## gas-phase abstraction Cu(iPr-amd) + OH → Cu(CH3CH(CH3)NC(CH2)NCH(CH3)CH3) + H2O, iPr-amd: N,N'-diisopropylacetamidinate
r²SCAN-D4//ωB97X-D3(BJ) results
remark: the same calculation in ωB97M-V missed its lab check on activation energies; the saddle lies below the separated products
activation enthalpy ΔH‡ at 298 K for the doublet pathway from isolated reactants: -107.9 kJ/mol

## reaction of the F⁻ anion with Si(OSiH3)(OH)F–OSiH3 (model compound for SiO2) that cleaves the Si–O linkage in water, 3 extra explicit H2O, [etchant] = 1 M, associative pathway
B3LYP-D4/C-PCM results
remark: this method missed its lab check
increase in Gibbs energy at 25 °C across the pair of points setting the barrier in ωB97M-V: 59.3 kJ/mol